Q: What does DFT-r2SCAN give for Cu<sub>6</sub>SnWSe<sub>4</sub>S<sub>4</sub> (No. 44) (remark: without LO-TO splitting)?
A: The top optical phonon is 427 cm-1.

Task: estimate the DD-r²SCANH result for SnI<sub>2</sub> (No. 156).
Answer: calculated band gap 2.72 eV
Experiment gives SnI2 (C2/m) a band gap of 2.4 eV.

Task: estimate the DFT-r2SCAN result for Ga4GeSb2Te (I-42m).
Answer: energy of formation -0.23 eV/atom

Q: What does DFT-HSE06 give for ordered In<sub>0.75</sub>Ga<sub>0.25</sub>Sb (No. 115)?
A: The lowest optical phonon at the zone centre (negative if imaginary) is 40.44 cm⁻¹.